DFT results

Formula	System	Functional	Remark	Thermodynamic energy threshold E_thr at 0 K [eV]
the gas-phase dissociative ionization e⁻ + Ge(iPr)Cl3 → GeCl3⁺ + iPr + 2 e⁻	-	r²SCAN-D4//ωB97X-D3(BJ)	not checked against measurements	11.42
gas-phase dissociative ionization e⁻ + PH2Et → PH2⁺ + C2H5 + 2 e⁻	-	CCSD(T)//ωB97X-D3(BJ)	not checked against measurements	12.71
gas-phase DEA reaction PClBr2 + e⁻ → PBr2⁻ + Cl	-	r²SCAN-D4//ωB97X-D3(BJ)	not checked against measurements	1.55
the gas-phase dissociative ionization e⁻ + i-C3F7I → CF3CFI + CF3⁺ + 2 e⁻	parent molecule: heptafluoro-2-iodopropane	r²SCAN-D4//ωB97X-D3(BJ)	-	12.49
gas-phase dissociative electron attachment e⁻ + NEt2 → NEt + C2H5⁻	parent molecule: diethylaminyl radical	CCSD(T)//ωB97X-D3(BJ)	not checked against measurements	3.35
gas-phase dissociative electron attachment e⁻ + VO(OiPr)2 → VO(OiPr) + OiPr⁻	-	B2GP-PLYP-D3(BJ)//ωB97X-D3(BJ)	not checked against measurements	2.91
dissociative ionization of gaseous IrI(CO) to IrI⁺ + CO + 2e⁻ by electron impact	-	B2GP-PLYP-D3(BJ)//ωB97X-D3(BJ)	not checked against measurements; a ground state's spin is unsure	11.04
the gas-phase ion-pair formation e⁻ + InMe(hfac) → InMe⁺ + hfac⁻ + e⁻	hfac: hexafluoroacetylacetonato	r²SCAN-D4//ωB97X-D3(BJ)	not checked against measurements	6.14
I-atom loss on electron ionization of gaseous NiI2 (products: NiI⁺ + I + 2 e⁻)	-	PBE0-D3(BJ)//ωB97X-D3(BJ)	not checked against measurements; includes a large, rough spin-orbit shift; a ground state's spin is unsure	10.98
gas-phase ion-pair formation e⁻ + InH2(OSiMe3) → InH(OSiMe3)⁺ + H⁻ + e⁻	-	CCSD(T)//ωB97X-D3(BJ)	not checked against measurements	9.00
gas-phase dissociative electron attachment e⁻ + PH2(NEt2) → PH(NEt2) + H⁻	-	CCSD(T)//ωB97X-D3(BJ)	not checked against measurements	2.38
O-atom loss on electron ionization of gaseous OAc (products: CH3CO⁺ + O + 2 e⁻)	parent molecule: the neutral radical of the acetato ligand	r²SCAN-D4//ωB97X-D3(BJ)	not checked against measurements	11.78
gas-phase dissociative electron attachment e⁻ + InMe(SH) → InMe + SH⁻	-	B2GP-PLYP-D3(BJ)//ωB97X-D3(BJ)	not checked against measurements	-0.39
the gas-phase dissociative electron attachment e⁻ + GeFBr3 → GeFBr2 + Br⁻	-	ωB97M-V//ωB97X-D3(BJ)	not checked against measurements	-0.16
the gas-phase dissociative ionization e⁻ + GeH3(OiPr) → GeH3⁺ + OiPr + 2 e⁻	-	r²SCAN-D4//ωB97X-D3(BJ)	not checked against measurements	11.65
gas-phase DEA reaction IrOCl4 + e⁻ → IrOCl3 + Cl⁻	-	CCSD(T)//ωB97X-D3(BJ)	not checked against measurements; some of this molecule's thresholds have a large triples correction	-2.20